Computed values

1. MgCd<sub>2</sub>Te<sub>3</sub> [Cc]: r2SCAN+rVV10 theoretical least direct gap 1.79 eV, theoretical band gap with spin-orbit coupling 1.53 eV
2. La(CN<sub>2</sub>)F [Cmcm]: DFT-r2SCAN percent change of axes for 1 percent of volume (a) 0.21, percent change of axes for 1 percent of volume (b) 0.36, percent change of axes for 1 percent of volume (c) 0.43
3. orthorhombic AlMnCa2Se5 [Cmc2_1, No. 36]: DFT-r2SCAN highest phonon frequency 426 cm-1, mean phonon frequency 156 cm-1, Debye temperature of the mean phonon frequency 300 K, widest phonon gap 80 cm-1, zero point energy 29.1 meV/atom, isochoric specific heat at 298 K 0.380 J/(g K)
4. CuAuAl<sub>2</sub>O<sub>4</sub> [P-6m2], p-type conduction: HSE06 with spin–orbit coupling highest power factor over relaxation time (300 K) 29 ×10¹⁰ W/(m K² s), highest power factor over relaxation time (600 K) 55 ×10¹⁰ W/(m K² s), highest power factor over relaxation time (900 K) 80 ×10¹⁰ W/(m K² s)
5. Sc<sub>3</sub>InS<sub>6</sub> [R3], at T = 600 K: DFT-r2SCAN cubic forces at classical thermal displacements percent of harmonic 27, four phonon percent of heat carrying phonons scattering 12, tunnelling percent of conductivity 27
6. osmium disilicide [C2/m]: r2SCAN with spin–orbit coupling (remark: The undoped crystal's own electrons and holes change the coefficient by 10 μV/K or more up to 10²⁰ per cm³ at 300 K, up to 10²⁰ at 600 K and up to 10²¹ at 900 K, and the second set's often at heavier doping and lower temperature too. Those values hang on the overlap, and on giving electrons and holes the same relaxation time. HSE06 gives these bands a gap of 0.24 eV) undoped Seebeck coefficient (best conducting, 300 K) 84 μV/K, undoped Seebeck coefficient (best conducting, 600 K) 99 μV/K, undoped Seebeck coefficient (best conducting, 900 K) 102 μV/K, undoped Seebeck coefficient (second, 300 K) -26 μV/K, undoped Seebeck coefficient (second, 600 K) -44 μV/K, undoped Seebeck coefficient (second, 900 K) -57 μV/K
7. Nb2InC MAX phase [P63/mmc]: DFT-r2SCAN superconducting temperature at other mu star (0.10) 0.82 K, superconducting temperature at other mu star (0.16) 0.00 K
8. Mg2P2Se6 [R-3]: r2SCAN+rVV10 and r2SCAN electron Frohlich coupling 0.797, electron polaron binding 28 meV, electron polaron mass 0.78 m_e, hole Frohlich coupling 0.954, hole polaron binding 33 meV, hole polaron mass 1.2 m_e
9. Ag<sub>2</sub>S<sub>3</sub> [Fdd2]: r2SCAN with spin–orbit coupling (remark: The undoped crystal's own electrons and holes change the coefficient by 10 μV/K or more up to 10¹⁸ per cm³ at 900 K, and the second set's often at heavier doping and lower temperature too. Those values hang on the gap, and on giving electrons and holes the same relaxation time. r2SCAN usually makes a gap too narrow. HSE06 gives these bands a gap of 1.71 eV) undoped Seebeck coefficient (600 K) 127 μV/K, undoped Seebeck coefficient (900 K) 143 μV/K
10. BaAu<sub>2</sub>SnSe<sub>4</sub> [I222], at T = 300 K: r2SCAN+rVV10 lattice thermal conductivity 0.83 W/(m K), isotopically pure lattice thermal conductivity 0.84 W/(m K), lattice thermal conductivity in 100 nm grains 0.67 W/(m K), lattice thermal diffusivity 0.60 mm²/s, isochoric heat capacity 1.39 MJ/(m³ K), heat capacity weighted anharmonic linewidth percent of frequency 3.3
11. Mn<sub>2</sub>TiGa [P4/mmm], Ti 2p level, reference: titanium, in space group 194: DFT-r2SCAN binding energy from the Fermi level 453.21 eV, binding energy shift -0.59 eV, initial state part of the shift -0.74 eV, screening part of the shift 0.15 eV
12. LaMg<sub>2</sub>Sb<sub>2</sub> [P-3m1]: DFT-r2SCAN root mean square Fermi speed 0.54 ×10⁶ m/s, coupling weighted logarithmic mean phonon energy 9.2 meV, coupling weighted root mean square phonon energy 12 meV, lambda times mean square phonon energy 66 meV², phonon energy below which half of lambda lies 7.8 meV, highest phonon energy 31 meV